Simulation summary

crystal	case	functional	remark	result
Pca2₁ ZrO2 with 12.5% Ce on the cation sites	(001)-oriented film at -2% biaxial strain, single Zr28Ce4O64 special quasirandom structure	r²SCAN	not checked against measurements	lattice constant a 5.217 Å; lattice constant b 5.021 Å; lattice constant c 5.226 Å
rock salt Al0.67Sc0.33N with Mg on 2.08% of the cation sites and Ti on 2.08% of the cation sites	stress-free, one quasi-random Al30Sc16TiMgN48 cell	r²SCAN	not checked against measurements	lattice constant a 4.228 Å